DFT results

We ran hybrid DFT (HSE06) on trigonal Na8Tl7Ni8ScF48 (No. 149) and found that its enthalpy of formation is -2.42 eV per atom.

We ran r²SCAN+U on orthorhombic CaTi5O11 (No. 62) and found that its enthalpy of formation is -3.35 eV per atom.

We ran HSEsol on tetragonal Mg3Zn12GeTe16 (No. 119) and found that its magnetization M is 0.00 μ_B/atom.

We ran r²SCAN+rVV10 on tetragonal BaZnBiAs (No. 139) and found that its volume is 28.1 Å^3/atom.

We ran r²SCAN+D4 on the (102) face of triclinic Ag4Ta7SbF48 (No. 1) and found that its surface energy γ is 0.17 J m-2.

We ran DFT (r2SCAN) on the (105) face of tetragonal Fe2Co2Al (No. 139) and found that its electron work function is 4.85 eV.

We ran r²SCAN+rVV10 on the (110) face of tetragonal La2SbTe3 (No. 129) and found that its surface energy γ is 0.64 J m-2.

When As on Si's site in 6H-SiC (P63mc) is calculated with a hydrogen-like model (on r²SCAN's band mass) (remark: a hydrogen-like estimate), the donor energy level below the bottom of the conduction band is 0.08 eV and the min(ET − EV, EC − ET) for the deepest defect level is 0.08 eV.

We ran r²SCAN+rVV10 on the (010) face of monoclinic NaPH2 (No. 15) and found that its surface energy γ is 0.19 J m-2.

When orthorhombic Ni5Si2 (No. 66) is calculated with DFT (r2SCAN), the r2SCAN-calculated hydrogen adsorption energy ΔE_H is -0.64 eV, the r2SCAN-calculated oxygen adsorption energy ΔE_O is -0.30 eV and the E_ads(H) − E_ads(O) (r2SCAN) is -0.34 eV.

When interstitial Al (Al_i) in orthorhombic Mg2InSbN4 (No. 31) is calculated with DFT (r2SCAN) (remark: may include the filling of a band, with the framework broken), the binding energy of a single interstitial Al atom is -2.35 eV.

We ran DFT (PBEsol) on orthorhombic Y2NiGaSn5 (No. 38) and found that its magnetization M is 0.00 μ_B/atom.

We ran DFT (r2SCAN) on tetragonal CuMgInTe3 (No. 122) and found that its volume is 31.4 Å^3/atom.

When orthorhombic Zr3PtC (No. 62) is calculated with DFT (r2SCAN), the enthalpy of formation is -0.94 eV per atom.

We ran DFT (r2SCAN) on tetragonal Cu2MgSiTe4 (No. 121) and found that its density is 5.15 g/cm³, its decomposition energy ΔEd (compound minus competing phases) is 24 meV atom⁻¹ and its E_coh is 3.25 eV per atom.

We ran DFT (r2SCAN) on CaZn11Ti24O60 (Imm2) and found that its magnetization M is 0.00 μ_B/atom.

When the (312) face of tetragonal Th2Tl (No. 140) is calculated with DFT (r2SCAN), the electron work function is 3.41 eV.

We ran r²SCAN+rVV10 on Hg5Se4S (R3m) and found that its shear modulus is 12 GPa and its Young's modulus E is 35 GPa.

When SrMgCu10 (Pmmm) is calculated with DFT (r2SCAN), the enthalpy of formation is -0.03 eV per atom.

When the (331) face of cubic Ti2MoIr (No. 225) is calculated with DFT-LDA, the surface energy γ is 3.11 J m-2.

We ran DFT (PBEsol) on orthorhombic Ti63Bi (No. 42) and found that its shear modulus is 44 GPa and its Young's modulus E is 117 GPa.

When cubic Cs2PbBr6 (No. 225) is calculated with r²SCAN+rVV10, the bulk modulus is 15 GPa.

When rhombohedral Nb4Au (No. 166) is calculated with DFT (r2SCAN), the volume is 17.9 Å^3/atom.

When orthorhombic NaSi2N3 (No. 36) is calculated with hybrid DFT (HSE06), the calculated bandgap energy is 5.81 eV.

When BaSi(PO4)2 (C2/m) is calculated with r²SCAN+U ΔSCF, scaled to measurement, the predicted lowest Ce³⁺ 4f → 5d excitation energy is 4.07 eV.

When Hf7SnO16 (P1) is calculated with DFT (r2SCAN), the shear modulus is 92 GPa and the Young's modulus E is 239 GPa.

When the (130) face of orthorhombic Sc3Se (No. 63) is calculated with DFT (r2SCAN), the electron work function is 3.21 eV.

When the (11-20) face of trigonal Co3Al2Si (No. 164) is calculated with DFT (r2SCAN), the electron work function is 4.81 eV.

When CaCuIn4 (Cmcm) is calculated with DFT (r2SCAN), the density is 6.74 g/cm³, the decomposition energy ΔEd (compound minus competing phases) is 17 meV atom⁻¹, the E_coh is 2.91 eV per atom and the Fermi-level density of states is 0.28 per eV per atom.

We ran RPBE on the (112) face of orthorhombic SrNiIn4 (No. 63) and found that its DFT (RPBE) adsorption energy for N* is 0.56 eV.

When the (31-1) face of monoclinic RbLiMoO4 (No. 9) is calculated with r²SCAN+rVV10, the surface energy γ is 0.44 J m-2.

We ran DFT (r2SCAN) on orthorhombic CaNi4Si (No. 65) and found that its bulk modulus is 146 GPa.